DFT results

When the Ge–O bond-breaking reaction in the etching of SiGe oxide by aqueous HF with H3O⁺, modeled by the Ge(OH)3-OSi(OH)3 cluster (associative route in 1 M pre-associated etchant with 3 extra explicit solvent waters) is calculated with ωB97M-V/SMD//B3LYP-D4 (remark: this method missed its lab check), the Gibbs free energy barrier at 25 °C (largest rise from the reactants or any preceding minimum) is 30.8 kJ mol⁻¹ and the log10 of the per-bond transition state theory rate in s⁻¹ at 25 °C with 1 M preformed etchant complex is 7.4.
We ran r²SCAN-D4/SMD//B3LYP-D4 on aqueous Ti-O scission with HF2⁻ as the etching species (Ti(OH)3-OTi(OH)3 cluster for TiO2) (3 extra explicit H2O, [etchant] = 1 M, incoming ligand coordinates to the metal first) (remark: this method missed its lab check; the metal has fewer neighbors than in many solids, so may react far more easily than its film; the metal may hold too few waters; ωB97M-V's barriers on metals are below measured ones; forms with a further bridge, which can be much lower, were left out) and found that its Gibbs free energy barrier at 25 °C (largest rise from the reactants or any preceding minimum) is 40.1 kJ mol⁻¹ and its common logarithm of the transition-state theory (TST) rate per bond per second in 1 molar etchant at 25 °C is 5.8.
We ran PBE0-D3(BJ)/SMD//B3LYP-D4 on the Si–Si bond-breaking reaction between OH⁻ and SiH(GeH3)2-SiH3, a cluster model for SiGe, in water (3 additional explicit H₂O, etchant at 1 mol L⁻¹, associative reaction path) (remark: this method missed its lab check) and found that its Gibbs free energy barrier at 25 °C (largest rise from the reactants or any preceding minimum) is 68.6 kJ mol⁻¹ and its common logarithm of the transition-state theory (TST) rate per bond per second in 1 molar etchant at 25 °C is 0.8.
When acid hydrolysis of the Si–N bond in the silicon nitride cluster model Si(NH2)2F-NHSiH3 by H3O⁺ in aqueous solution (no further explicit waters, etchant at 1 mol/L, an alternative to the lowest path found, associative path) is calculated with ωB97M-V/C-PCM//B3LYP-D4 (remark: this method missed its lab check; with so few waters the separated reactants lie too high, so the etchant seems too reactive; ωB97M-V's Si-N barriers are far below those from measured etch rates), the Gibbs free energy barrier at 25 °C (largest rise from the reactants or any preceding minimum) is 138.0 kJ mol⁻¹.
We ran LC-ωPBE-D3(BJ)/SMD//B3LYP-D4 on the Si(SiH3)(OH)2-H + CH3COOOH reaction (Si-H oxidation in water, cluster model of Si) (alternative to the lowest reaction path found, via single-step oxidation, 3 extra explicit waters, c(etchant) = 1 mol/L) (remark: this method missed its lab check) and found that its Gibbs free energy barrier at 25 °C (largest rise from the reactants or any preceding minimum) is 146.1 kJ mol⁻¹.
When the aqueous-phase reaction of HF2⁻ with SiH2(OH)-SiH2OH (Si cluster model) that breaks the Si-Si bond (3 additional explicit H₂O, etchant at 1 mol L⁻¹, associative reaction path) is calculated with ωB97M-V/C-PCM//B3LYP-D4 (remark: this method missed its lab check), the Gibbs free energy barrier at 25 °C (largest rise from the reactants or any preceding minimum) is 63.2 kJ mol⁻¹ and the common logarithm of the transition-state theory (TST) rate per bond per second in 1 molar etchant at 25 °C is 1.7.
We ran LC-ωPBE-D3(BJ)/SMD//B3LYP-D4 on the aqueous cleavage of the Si-Ge bond of SiH(OH)2-GeH3 (a cluster model of SiGe) by HF (3 further explicit waters, etchant at 1 mol/L, associative path) (remark: this method missed its lab check; ωB97M-V's barriers for Ge and SiGe are far above those from measured etch rates) and found that its Gibbs free energy barrier at 25 °C (largest rise from the reactants or any preceding minimum) is 74.0 kJ mol⁻¹ and its common logarithm of the transition-state theory (TST) rate per bond per second in 1 molar etchant at 25 °C is -0.2.
When the aqueous reaction of the HF2⁻ ion with SiF3-OB(OH)2 (a model cluster for borosilicate glass) that breaks the Si–O bond (microsolvated by 3 additional waters, etchant at 1 mol L⁻¹, second alternative to the lowest-energy path found, associative mechanism) is calculated with ωB97M-V/SMD//B3LYP-D4 (remark: this method missed its lab check; rough, as a constrained structure stands in for a saddle), the Gibbs free energy barrier at 25 °C (largest rise from the reactants or any preceding minimum) is 19.5 kJ mol⁻¹.